DFT results

According to r2SCAN, Nb substituting for Ta in TaWS2Se2 (P-6m2) (1 in 4) (remark: doubtful: it includes the strain energy of another functional's geometry) has a substitutional energy of 0.05 eV.
At the MACE-MPA-0+D3(BJ) (machine-learned potential) level, Ag substituting for Cu in CuP2 (#14) (substituted fraction x = 1/8) shows a substitutional energy of 0.49 eV.
At the PET-OMat-S (machine-learned potential) level, Si substituting for Sb in hexagonal Ge2Sb2Te5 (P-3m1) (1 in 8) (remark: doubtful: it includes the strain energy of another functional's geometry) shows a substitutional energy of 0.56 eV.
At the MACE-MPA-0+D3(BJ) (machine-learned potential) level, V substituting for Ge (site 2 of 3) in Ge3Si3N8 (Cc) (1 in 6) shows a substitutional energy of -0.21 eV.
At the PBE level, Co substituting for Cu in BaYCu2O5 (#123) (substituted fraction x = 1/8) shows a substitutional energy of -1.39 eV.
At the LDA level, Sn substituting for Hg in Mg2Hg (#62) (substituted fraction x = 1/8) (remark: doubtful: it includes the strain energy of another functional's geometry) shows a substitutional energy of 0.78 eV.
According to LDA, W substituting for Sc in B2 ScAl (#221) (substituted fraction x = 1/16) (remark: doubtful: it includes the strain energy of another functional's geometry) has a substitutional energy of 2.11 eV.
According to r2SCAN+D3(BJ), Ge substituting for As (site 2 of 3) in Ga4AlP2As3 (#8) (substituted fraction x = 1/9) (remark: doubtful: it includes the strain energy of another functional's geometry) has a substitutional energy of 1.49 eV.
At the PBEsol level, Ir substituting for Pt (12-fold site) in Pt5HgP (#123) (substituted fraction x = 1/20) shows a substitutional energy of 1.17 eV.
According to PBEsol, O substituting for N (next to 3 Si) in Sn3Si3N8 (#174) (substituted fraction x = 1/16) has a substitutional energy of -0.87 eV.
According to PET-OMat-S (machine-learned potential), Mo substituting for Hf in HfZrTiN3 (#156) (substituted fraction x = 1/4) has a substitutional energy of 2.90 eV.
At the PBEsol level, Bi substituting for As (next to 1 Al and 3 Ga) in Ga2AlAs3 (#44) (1-in-15 doping, with +0.75% equibiaxial strain parallel to (001)) shows a substitutional energy of 1.14 eV.